formula  symmetry  functional  mean atomic volume [Å³ per atom]
MgAl  P4/mmm  HSE  19.1